Simulation summary

RPA@r2SCAN predicts that tetragonal TiZrN$_2$H$_2$ (space group P4mm, #99) has an energy of mixing from ZrNH and TiNH in the P4/nmm structure of 30.26 meV/atom.

MS0 gives tetragonal Ti$_3$ZrN$_4$H$_4$ (space group I4mm, #107) (remark: doubtful: it includes the strain energy of another functional's geometry) an energy of mixing from ZrNH and TiNH in the P4/nmm structure of 15.41 meV/atom.